Simulation summary

C3Ti2Zr(10-10) slab [P-3m1], 11.0 Å thick
functional: RPBE
remark: doubtful: it includes the strain energy of another functional's geometry
γ_surf: 3.7 J/m2

ordered Ga0.2Al0.8P(100) slab [I-4], 13.1 Å thick
functional: GGA-PBEsol
remark: doubtful: it includes the strain energy of another functional's geometry
γ_surf: 1.6 J/m2

Pt(001) slab, 5.9 Å thick
functional: r2SCAN+SOC
γ_surf: 2.1 J/m2
experiment: Pt (Fm-3m): mean surface energy 2.28 J/m² (solid at melting point)

ordered ZnS0.8Te0.2(100) slab [I-4m2], 3.9 Å thick
functional: r²SCAN
remark: doubtful: the cells may differ in a second way, such as a distortion that only some of them made, so their differences needn't come from the stated change
γ_surf: 0.4 J/m2

zinc-blende HgSe [F-43m], (110) surface, 17.4 Å film
functional: LDA
remark: doubtful: it includes the strain energy of another functional's geometry
γ_surf: 0.3 J/m2

fcc Yb [Fm-3m], (001) surface, 16.1 Å film
functional: GGA-PBEsol
remark: doubtful: it includes the strain energy of another functional's geometry
γ_surf: 0.6 J/m2

rock-salt ScN [Fm-3m], (001) surface, 4.5 Å film
functional: LDA
remark: doubtful: it includes the strain energy of another functional's geometry
γ_surf: 1.5 J/m2

CN2Nb2Ti(110) slab [I4mm], 4.4 Å thick
functional: GGA-PBE
γ_surf: 1.3 J/m2

Co2Fe3Ti(100) slab [Cmmm], 8.0 Å thick
functional: EAM (force field)
γ_surf: 1.7 J/m2

AgAl2CuO4(11-20) slab [P-6m2], 5.8 Å thick
functional: PBE+D4
remark: doubtful: it includes the strain energy of another functional's geometry
γ_surf: 1.5 J/m2

Al2InSb3(010) slab [Imm2], 20.2 Å thick
functional: r²SCAN
γ_surf: 0.6 J/m2

AuCuSn2(010) slab [Pnnm], 10.9 Å thick
functional: rev-vdW-DF2
remark: doubtful: it includes the strain energy of another functional's geometry
γ_surf: 0.8 J/m2